Simulation summary

Q: What does HSE06 on r2SCAN+rVV10 geometries give for polar orthorhombic Hf0.5Zr0.5O2 (space group 29) with cation-site Sr at 6.25% and compensating O vacancies on 3.12% of the O sublattice (zero pressure, single Hf15Zr15Sr2O62 SQS realization, uniform (no nucleation or domain walls) switching through the tetragonal phase) (remark: not checked against measurements; the tetragonal structure is distorted; the reversed state isn't stable)?
A: The barrier for reaching the tetragonal structure is 33.6 meV per formula unit.

Task: estimate the r2SCAN+rVV10 result for polar orthorhombic ZrO2 (space group 29) with cation-site Be at 9.38% and compensating O vacancies on 4.69% of the O sublattice (zero pressure, single Zr29Be3O61 SQS realization, uniform (no nucleation or domain walls) switching through the tetragonal phase) (remark: not checked against measurements; a more distorted form of the stress-free polar phase is lower; the tetragonal structure is distorted; the reversed state isn't stable).
Answer: barrier for reaching the tetragonal structure 11.4 meV per formula unit